Simulation summary

[HSE06 on r²SCAN geometries] InP (F-43m), perfect screw dislocation, Burgers vector 1/2⟨110⟩, line along ⟨110⟩, lowest core structure found, dipole array with cores 20 Å apart (remark: not checked against measurements; a split core, whose energy depends on the cell; the lowest core is split in two, so its energy depends on the cell): line energy (core and elastic parts) = 0.667 eV/Å
[RPBE//r²SCAN+rVV10] bulk La2O3 (P-3m1), etch reaction 1/2 La2O3(s) + 3 HCl(g) + 2 NH3(g) → LaCl3(NH3)2(g) + 1.5 H2O(g) (remark: only r2SCAN+rVV10 has a lab check's verdict): overall reaction energy per atom removed = -2.34 eV
[PBEsol on HSE06 geometries] zinc oxide (ZnO), Rh at the Zn position (Rh_{Zn}), charge +2, spin 1/2, about Cs symmetry, nucleus: Zn with 4 O at 1.94 to 2.06 Å, 3.42 Å from the atom with the most spin, mean of 2 alike: quadrupole coupling eQVzz/h of ⁶⁷Zn = 21.6 MHz, net spin on the atom (in its Voronoi cell) = 0.008 electrons
[r²SCAN + T-matrix and Boltzmann transport] zinc-blende silicon carbide, Au at the C position (Au_{C}), q = +1, without phonon-carrier scattering (remark: this method missed its lab check on dopants that give free carriers; the defect's scattering is probably a little low; rough, as its electronic state depends on the k-points): lattice thermal conductivity at 300 K (1e17 defects/cm³) = 501 W/(m K), lattice thermal conductivity at 300 K (1e18 defects/cm³) = 476 W/(m K), lattice thermal conductivity at 300 K (1e19 defects/cm³) = 358 W/(m K), lattice thermal conductivity at 300 K (1e20 defects/cm³) = 143 W/(m K)
[HSE06 on r²SCAN geometries] a-In–Ga–Zn–O with cation ratio In:Ga:Zn = 3:1:1, Ga atom (bonded to 5 O; 3.77 Å from the defect) at an O vacancy with one H 2.8 Å away (charge -1; as H on metal; the missing O was bonded to 3 In; the metals nearest to the vacant site are In at 1.6 Å, In at 1.8 Å, In at 2.3 Å, In at 3.2 Å and Ga at 3.6 Å) (remark: such values missed their lab check; a learned potential made the glass; it may ionize in a larger cell; metals trap two of the electrons, and in HSE06 such forms are almost never as stable as charge +1): quadrupole coupling C_Q of ⁷¹Ga = -26.1 MHz
[r2SCAN] iron monoaluminide (FeAl) (Pm3̄m), [111] tensile deformation with full transverse and shear relaxation (remark: a lower, probably false magnetic state was set aside; run without spin, though a magnetic state lies lower at the highest stress): lowest phonon frequency (over a small supercell's wavevectors without the translations, negative if imaginary, at 12.5% tensile strain) = 2.12 THz, lowest phonon frequency (over a small supercell's wavevectors without the translations, negative if imaginary, at 15% tensile strain) = 1.76 THz
[r²SCAN molecular dynamics] O-modified Al(110) (8.9 O nm⁻² added to the bare surface), recoil ejection of Al from the surface, Al kicked along the outward surface normal with 15.51 eV, bonded by 2 Al-Al and 4 Al-O bonds, 0.49 Å beneath the topmost atom, 0.90 nm² supercell, T = 0 K, single trajectory: greatest force pulling the Al back = 5.08 eV/Å, rise of the Al at the greatest force = 1.61 Å, angle of its flight from the normal (as the Al comes clear) = 11 degrees, kinetic energy of its lateral motion (as the Al comes clear) = 0.07 eV, kinetic energy of the slab (as the Al comes clear) = 2.94 eV, largest displacement in the slab (as the Al comes clear) = 1.37 Å
[rev-vdW-DF2 with spin-orbit coupling] GaS multilayer of 4 layers with stacking sequence AbbA, CaaC, AccA, CaaC, stacking written from the bottom layer up, anion sites capitalized (remark: not checked against measurements): share of the conduction band minimum on layer 1 from the bottom = 19 %, share of the conduction band minimum on layer 2 from the bottom = 30 %, share of the conduction band minimum on layer 3 from the bottom = 31 %, share of the conduction band minimum on layer 4 from the bottom = 20 %
[r²SCAN+rVV10 on rescaled r²SCAN geometries] MoSi2 (I4/mmm), interstitial B, most stable site, B next to 4 Si and 4 Mo, B taken from B2H6 with release of H2 (remark: not checked against measurements): solution energy (without zero-point energy) = 2.11 eV, solution energy (with zero-point energy from r2SCAN) = 1.79 eV
[RPBE] O adatom on W(100) (remark: not checked against measurements): adsorption energy from the free atom (negative if bound) = -6.868 eV
[HSE06 on r²SCAN geometries] amorphous gallium zinc oxide with an atomic Ga:Zn ratio of 1:5, Zn atom (with a share of the trapped electrons; neighbours O at 2.02, 2.03 and 2.11 Å; nearest metal Zn at 2.51 Å; 1.54 Å from the defect) at an O vacancy (charge 0; the missing O was bonded to 1 Ga and 3 Zn; nearest metals Zn at 1.5 Å, Zn at 1.6 Å, Zn at 1.6 Å, Ga at 2.6 Å and Zn at 3.2 Å) (remark: such values missed their lab check; a learned potential made the glass): quadrupole coupling C_Q of ⁶⁷Zn = -11.1 MHz, field-gradient asymmetry η = 0.64
[HSE06] wurtzite Zn0.67Mg0.33O with Sc on 12.5% of the cation sites and compensating vacancies on 6.25% of the cation sites, stress-free, one quasi-random Zn23Mg16Sc6O48 cell, single domain (remark: the same calculation in r2SCAN+rVV10 missed its lab check; uncertain, as one strain is very soft; functionals disagree widely): piezoelectric constant d33 = 41.6 pm/V
[HSE06-D3(BJ)//r²SCAN+rVV10] HfF₄(100) slab, ligand transfer F* + AlCl2(CH3) → Cl* + AlFCl(CH3), which hands Cl to a top Hf atom (originally bonded to 6 F), 1.52 nm² surface cell (remark: r2SCAN+rVV10 missed its lab check on barriers): activation barrier (from the start of the path) = 0.09 eV, transition-state energy (relative to the separated reactants) = -1.38 eV, reverse barrier (from the adsorbed products) = 0.47 eV, overall barrier (largest rise from any state to a later one, desorption included) = 1.83 eV
[r2SCAN] wurtzite-type GaN with calcium substituted on 25% and niobium on 12.5% of the cation sites, cell and ions relaxed to zero stress, one Ga₃₀Ca₁₂Nb₆N₄₈ SQS cell, single ferroelectric domain (remark: the same calculation in r2SCAN+rVV10 missed its lab check): piezoelectric constant d31 = -3.2 pm/V, piezoelectric constant d15 = -8.1 pm/V
[rev-vdW-DF2] S_Te in free-standing monolayer GaTe: most stable charge with Fermi level in mid gap = 0.00 e
[transition-state theory on ωB97M-V//r²SCAN+rVV10] amorphous Al₂O₃ with 7.2×10¹⁴ OH/cm², reaction O-H* + AlMe3 → O-AlMe2* + CH4 (first ligand exchange), 1.11 nm² surface cell (remark: r2SCAN+rVV10 missed its lab check on barriers; one patch of a glass that a learned potential made): log10 of the rate constant of crossing the barrier in s⁻¹ (from the adsorbed state, 100 °C) = 7.3, log10 of the rate constant of crossing the barrier in s⁻¹ (from the adsorbed state, 200 °C) = 8.5, log10 of the rate constant of crossing the barrier in s⁻¹ (from the adsorbed state, 300 °C) = 9.2, log10 of the rate constant of crossing the barrier in s⁻¹ (from the adsorbed state, 400 °C) = 9.7